{"formula": "Ag9PdCu6", "sg": "Pm, monoclinic", "case": "small pair separation", "xc": "SG4", "remark": "doubtful: it includes the strain energy of another functional's geometry", "defect pairing energy (negative when pairing is favourable) [eV]": 0.136}
{"formula": "K3Na3Pt3SbTe5", "sg": "Cm, monoclinic", "case": "middle dopant–dopant configuration", "xc": "TM", "remark": "doubtful: it includes the strain energy of another functional's geometry", "defect pairing energy (negative when pairing is favourable) [eV]": 0.037}
{"formula": "Ru4BeSn7", "sg": "Cm, monoclinic", "case": "middle dopant–dopant configuration", "xc": "TM", "remark": "doubtful: it includes the strain energy of another functional's geometry", "defect pairing energy (negative when pairing is favourable) [eV]": -0.269}
{"formula": "BaRh4SO7", "sg": "R-3m, rhombohedral", "case": "two solute atoms far from each other", "xc": "OFR2", "remark": "doubtful: it includes the strain energy of another functional's geometry", "defect pairing energy (negative when pairing is favourable) [eV]": -0.050}
{"formula": "Nb7B6S", "sg": "P-1, triclinic", "case": "two solute atoms far from each other", "xc": "r2SCAN", "remark": "doubtful", "defect pairing energy (negative when pairing is favourable) [eV]": 0.131}
{"formula": "BGe5N8", "sg": "P1", "case": "close pair", "xc": "r2SCAN+D3(BJ)-ATM", "remark": "doubtful: the reference from which the result counts may be unsound", "defect pairing energy (negative when pairing is favourable) [eV]": -0.011}
{"formula": "MgAg5Bi2Se8", "sg": "P-42m, tetragonal", "case": "middle dopant–dopant configuration", "xc": "HSE06", "remark": "doubtful: it includes the strain energy of another functional's geometry", "defect pairing energy (negative when pairing is favourable) [eV]": -0.064}
{"formula": "Ca2Sc2AlZn7", "sg": "Cmm2, orthorhombic", "case": "small pair separation", "xc": "PBEsol", "remark": "doubtful", "defect pairing energy (negative when pairing is favourable) [eV]": 0.040}